DFT results

A (101) film of CCo4Ga2Mn2 (~8 Å thick, indexed on the ordered crystal's axes, outermost Co replaced by Fe) was studied in PBEsol, where its vacuum work function equals 4.92 eV.

The (100) surface of Hf4RuRh3 (I4/mmm) (11.3 Å film) was studied in HISS, where its electronic DOS in a window of about ±0.2 eV centered on the Fermi energy equals 0.423 states/eV per atom.

Within PET-OMat-S (machine-learned potential), InSnTi (No. 11) is found to have a volume per atom of 21.2 Å³/atom.

Within PBEsol, the (110) surface plane of AsFeMn2 (No. 216) (6.0 Å thick film) (remark: doubtful) is found to have a vacuum work function of 4.49 eV.

Within HSE06, neutral antisite Au on the Ca sublattice (Au_Ca) in AuCa2Ga4Pd3 (No. 115) (30-atom simulation cell, with respect to the elemental phases) (remark: doubtful: it includes the strain energy of another functional's geometry) is found to have an E_form of 2.34 eV.

Within PBEsol, AsNiTi2 (No. 11) is found to have a Debye temperature ΘD from the average sound velocity of 467.9 K.

A neutral Se vacancy (V_Se) in SSe2Sn2Te (No. 12) (supercell of 24 atoms) was studied in PBEsol, where its computed gap between the highest occupied and lowest unoccupied levels equals 0.000 eV.

A Zn dopant on a Cu site (Zn_Cu) in AsCuPd6 (No. 12) (1-in-4 replacement) was studied in PBEsol, where its electronic DOS in a window of about ±0.4 eV centered on the Fermi energy equals 0.695 states/eV per atom.

Neutral antisite In on the Ag sublattice (In_Ag) in Ag2In3La3Rh (No. 157) (27-atom simulation cell, with respect to the elemental phases) was studied in optB88-vdW (remark: doubtful: it includes the strain energy of another functional's geometry), where its E_form equals -0.19 eV.

InGa3Se4 (Pm-3m) was studied in GAM, where its incompressibility equals 38 GPa.

Within LDA, a Sb dopant on a Bi site (Sb_Bi) (site 2 of 2) in Bi2KRbSn2 (No. 156) (1-in-8 replacement) (remark: doubtful: it includes the strain energy of another functional's geometry) is found to have an energy of substitution of -0.18 eV.

Within LDA, scheelite-type O4VY is found to have a computed widest gap in the density of states around EF of 2.773 eV and a computed gap between the highest occupied and lowest unoccupied levels of 2.773 eV. Measurements on O4VY (I41/amd) find an optical gap of 4.0 eV (approximate absorption edge).

LaAuSi (P-6m2) was studied in WC, where its electronic DOS in a window of about ±0.2 eV centered on the Fermi energy equals 0.711 states/eV per atom and its ⟨vF⟩ equals 2.862 10⁵ m/s.

Within r²SCAN+D3(BJ), a Bi dopant on a La site (Bi_La) in I2La2Sn (No. 166) (1-in-14 replacement) is found to have a computed widest gap in the density of states around EF of 0.536 eV and a computed gap between the highest occupied and lowest unoccupied levels of 0.536 eV.

Within r²SCAN+rVV10, a neutral Cd vacancy (V_Cd) in Cd2F5K (No. 71) (supercell of 32 atoms) is found to have a net μ_spin per cell of 2 μB and a highest spin moment of any atom of 0.205 μB.

AlBi2O6Sc (No. 14) was studied in r2SCAN, where its computed direct band gap equals 3.233 eV.

Within r²SCAN+D3(BJ), a Ta dopant on a Cu site (Ta_Cu) in L21 AlCu2Ti (1-in-16 replacement) is found to have an energy of substitution of 1.59 eV.

Within PBEsol, a Fe dopant on a Rh site (Fe_Rh) (next to 6 Rh and 6 Ru) in NiRh3Ru4 (No. 187) (doped with 16.7% iron) is found to have a unit cell dimension a of 2.670 angstrom, a c of 16.71 angstrom, an average of the 12 shortest interatomic distances from the doping site of 2.592 angstrom and a per-atom volume change ΔV/V0 of -1.579 %.

The (001) surface of Hf2RuAu6 (C2/m) (6.2 Å film) was studied in HSE06, where its computed VBM–CBM gap equals 0.00 eV.

Within PBEsol, Pt2Ta (No. 62) is found to have an E_f of -0.74 eV per atom.

Within PBEsol, AlNbRhRu (No. 99) is found to have a volume per atom of 14.3 Å³/atom.

A Pb dopant on a Sn site (Pb_Sn) in Hf3S2Se8Sn2 (No. 164) (1-in-6 replacement) was studied in r²SCAN+D3(BJ), where its computed gap between the highest occupied and lowest unoccupied levels equals 0.195 eV.

A Sn dopant on a Si site (Sn_Si) in In6N8SiZn (No. 111) (1-in-4 replacement) was studied in HSE06 (remark: doubtful: it includes the strain energy of another functional's geometry), where its energy of substitution equals 2.93 eV.

Within r2SCAN, an In dopant on a Zn site (In_Zn) in NSc2TiZn (No. 10) (1-in-6 replacement) is found to have a unit cell dimension a of 4.149 angstrom, a cell parameter along the b axis of 4.370 angstrom, a c of 4.370 angstrom, an average of the 12 shortest interatomic distances from the doping site of 3.075 angstrom and a per-atom volume change ΔV/V0 of 0.920 %.

A Nb dopant on a Zr site (Nb_Zr) (next to 3 Si and 4 Zn) in SiZnZr2 (No. 5) (1-in-14 replacement) was studied in HSE06, where its energy of substitution equals 0.67 eV.

Within PBEsol+DMFT, FeNTi3 (No. 63) is found to have a largest long-lived d-shell local moment in the paramagnetic state of 0.166 μB, a maximum instantaneous local moment of a d shell of 1.765 μB and a QP mass enhancement of 1.237.

A sheet of Sb2SSeI2 (Pm) (3 layers) was studied in TASK, where its electron band mass equals 0.37 m₀.

Ag5Au4InSn2 (No. 156) was studied in HSE06, where its electronic DOS in a window of about ±0.4 eV centered on the Fermi energy equals 0.269 states/eV per atom.

Ti4PdZn (P4/mmm) was studied in HSE06, where its electronic DOS in a window of about ±0.4 eV centered on the Fermi energy equals 0.486 states/eV per atom.

IrRh3Ta12 (No. 202) was studied in r2SCAN, where its electronic DOS in a window of about ±0.4 eV centered on the Fermi energy equals 0.560 states/eV per atom and its mixing energy relative to Ta3Ir and Ta3Rh in the Pm-3n structure equals 0.311 meV per atom.

AgSr8Zn (No. 65) was studied in PBEsol, where its electronic DOS in a window of about ±0.4 eV centered on the Fermi energy equals 1.089 states/eV per atom, its Voigt–Reuss–Hill shear modulus equals 10.28 GPa, its isotropic Young's modulus in the Voigt–Reuss–Hill (VRH) scheme equals 25.60 GPa, its highest phonon frequency at q = 0 for the cell used in the calculation equals 116.2 1/cm, its mixing energy relative to Sr4Zn and Sr4Ag in the I4/mmm structure equals 4.887 meV per atom and its Poisson's ratio from the Hill-averaged bulk and shear moduli equals 0.244.

FeS4V4 (No. 87) was studied in MACE-MPA-0 (machine-learned potential), where its Voigt–Reuss–Hill shear modulus equals 47.05 GPa, its isotropic Young's modulus in the Voigt–Reuss–Hill (VRH) scheme equals 125.7 GPa, its C11 equals 190.6 GPa, its C12 equals 101.4 GPa, its C13 equals 88.88 GPa and its C33 equals 208.5 GPa.